{"compound": "NaMnGe3O8", "space_group": "No. 2", "method": "r2SCAN", "net magnetic moment [μB/atom]": 0.31}
{"compound": "rocksalt LiCl", "space_group": "No. 225", "method": "rSCAN", "computed smallest direct gap [eV]": 7.106, "experiment": "band gap 9.4 eV (NaCl structure)"}
{"compound": "Tl2MnO3", "space_group": "No. 62", "method": "PBE+U", "volume [Å³/atom]": 16.1}
{"compound": "CuZn5O6", "space_group": "No. 156", "method": "PBEsol", "net magnetic moment [μB/atom]": 0.03}
{"compound": "InB2N3", "space_group": "No. 156", "system": "[0001] axis strained by -3.6%, remaining dimensions unchanged", "method": "PBEsol", "hole mass (harmonic mean over directions) [m_e]": 0.998}
{"compound": "TaNbC2", "space_group": "No. 187", "method": "r2SCAN+SOC", "density of states within about 0.2 eV of the Fermi level [states/eV per atom]": 0.777, "mean Fermi velocity [10⁵ m/s]": 3.400}
{"compound": "SnSiO4", "space_group": "No. 65", "method": "SevenNet-l3i5 (machine-learned potential)", "formation energy [eV/atom]": -2.00}
{"compound": "AlBNAs", "space_group": "No. 187", "system": "using the AlBNP cell parameters", "method": "LDA", "computed band gap [eV]": 0.48}
{"compound": "VNb2CN2", "space_group": "No. 107", "method": "PBE", "formation energy [eV/atom]": -0.84}
{"compound": "TaMoS2Te2", "space_group": "No. 187", "system": "uniaxially strained by -0.8% along [0001]", "method": "LDA", "volume [Å³/atom]": 20.1}
{"compound": "Cs2LiMn3F12", "space_group": "R-3m", "method": "r2SCAN", "computed gap between filled and empty bands at the mesh's k-points, which can be wider than the band gap (0 if under 0.1 eV) [eV]": 0.79}
{"compound": "ScGaN2", "space_group": "No. 115", "system": "[100] axis strained by +4.5%, remaining dimensions unchanged", "method": "GW (G0W0 from PBEsol)", "computed band gap [eV]": 2.60}
{"compound": "AlBNSb", "space_group": "Cm", "method": "r2SCAN", "volume [Å³/atom]": 15.8}
{"compound": "CsKWF6", "space_group": "No. 129", "method": "LDA", "energy relative to the F-43m order [meV/atom]": -14.63}
{"compound": "In3AlP3As", "space_group": "P3m1", "method": "r2SCAN", "volume [Å³/atom]": 25.0}
{"compound": "zincblende SnGe", "system": "under 4.5 GPa pressure", "method": "r2SCAN", "volume [Å³/atom]": 26.8}
{"compound": "PdPt2NiSi4", "space_group": "No. 6", "system": "under +3% shear between [001] and [100]", "method": "optB88-vdW", "density of states within about 0.2 eV of the Fermi level [states/eV per atom]": 0.282}
{"compound": "CsLiNb2O6", "space_group": "No. 160", "method": "vdW-DF-C09", "remark": "doubtful: it includes the strain energy of another functional's geometry", "formation energy [eV/atom]": -2.62}
{"compound": "SiGe", "space_group": "Cm", "system": "+1.5% shear strain between [010] and [001]", "method": "PBEsol", "hole mass (harmonic mean over directions) [m_e]": 0.136}
{"compound": "Li2ClBr", "space_group": "Amm2", "method": "r2SCAN", "remark": "doubtful: it includes the strain energy of another functional's geometry", "formation energy [eV/atom]": -1.84}
{"compound": "cubic perovskite SrMoO3", "system": "using the BaMoO3 cell parameters", "method": "PBEsol", "density of states within about 0.2 eV of the Fermi level [states/eV per atom]": 0.374, "shear modulus (Hill average) [GPa]": 74.83, "Young's modulus (Hill average) [GPa]": 195.2, "elastic constant C11 [GPa]": 296.8, "elastic constant C12 [GPa]": 100.6, "elastic constant C44 [GPa]": 62.36, "experiment": "unstrained SrMoO3 (cubic perovskite, Pm-3m): shear modulus 70 GPa"}
{"compound": "KLaTi2O6", "space_group": "No. 123", "system": "ordered P4/mmm structure with 33% unlike-atom pairs", "method": "BLYP", "volume [Å³/atom]": 12.6}
{"compound": "MgGeO2", "space_group": "No. 12", "method": "RPBE", "remark": "doubtful: it includes the strain energy of another functional's geometry", "formation energy [eV/atom]": -1.52}
{"compound": "CoNiAl2", "space_group": "P21", "method": "r2SCAN", "shortest distance from Al to its first shell of neighbours [Å]": 2.358, "longest distance from Al to its first shell of neighbours [Å]": 2.875}